Computed values

Calculations on a (111)-oriented film of MgZr3 (thickness t ≈ 10 Å) with DFT-PBE yield a density of states within about 0.2 eV of the Fermi level of 1.251 states/eV per atom.
Calculations on the (010) facet of SrLaPd4As4 [C2/m, monoclinic] (8.6 Å thick) with DFT-PBE (remark: doubtful: it includes the strain energy of another functional's geometry) yield a surface energy of 0.92 J/m².
With DFT-PBEsol, we obtain for GaBP2 [R3m] a transverse speed of sound in a polycrystal of 4.626 km/s and an elastic Debye temperature of 608.7 K.
With DFT-r2SCAN, we obtain for Mg2BiSb3O12 [Cmm2, orthorhombic] a hole mass (harmonic mean over directions) of 1.576 m_e, a shear modulus (Hill average) of 96.33 GPa, a Young's modulus (Hill average) of 244.0 GPa, an energy of mixing from MgBi2O6 and MgSb2O6 in the P42/mnm structure of 3.939 meV/atom, a Poisson's ratio (Hill average) of 0.266 and a longitudinal speed of sound in a polycrystal of 6.826 km/s.
Calculations on Ni4GeSi3 [Pmm2] with MACE-MPA-0 (machine-learned potential) (remark: doubtful: it relaxed to a cell whose proportions differ from the given one's by over 8%) yield a volume of 12.0 Å³ per atom.
With DFT-PBEsol, we obtain for Ba2CaF6 [P-3m1, trigonal] an elastic constant C33 of 107.2 GPa and an elastic constant C44 of 31.03 GPa.
With PBE+D3(BJ), we obtain for a freestanding sheet of HfSn2Se6 [C2/m, monoclinic] (1L) a formation energy of -0.56 eV per atom.
With DFT-PBE, we obtain for wurtzite ZnO [P63mc] a lattice constant a of 3.279 Å, a lattice constant c of 5.294 Å, a density of 5.481 g/cm³, a mean distance to the nearest neighbour of 1.999 Å and a shortest distance between two atoms of 1.999 Å. When ZnO (P63mc) is measured, a = 3.249, c = 5.207 Å (wurtzite, 298 K, natural zincite) and the density is 5.68 g/cm³ (zincite, specific gravity).
Calculations on O incorporated on the N sublattice (O_N) in titanium nitride (1/16 substitution) with DFT-PBEsol yield a lattice constant a of 4.209 Å, a mean distance from the doped site to its 6 nearest neighbours of 2.196 Å and a change in volume per atom of 0.309 %.
With PW91, we obtain for the (100) facet of zirconia [P42/nmc, tetragonal] (9.0 Å thick) (remark: doubtful: it includes the strain energy of another functional's geometry) a surface energy of 1.42 J/m². In experiments on ZrO2 (tetragonal, P42/nmc), the mean surface energy is 0.9 J/m² (powder, nanostructure, surface enthalpy, nanocrystalline, area from XRD crystallite size, oxide melt solution calorimetry).
Calculations on Ag2MgGeTeS3 [Cc, monoclinic] with PET-MAD-S 1.6+D3(BJ) (machine-learned potential) yield a formation energy of -0.58 eV per atom.
Calculations on NiCu4 [C2/m, monoclinic] with MACE-MPA-0 (machine-learned potential) yield a shear modulus (Hill average) of 53.58 GPa, a Young's modulus (Hill average) of 142.6 GPa, a Poisson's ratio (Hill average) of 0.331, a longitudinal speed of sound in a polycrystal of 4.901 km/s, a transverse speed of sound in a polycrystal of 2.463 km/s and an elastic Debye temperature of 361.6 K.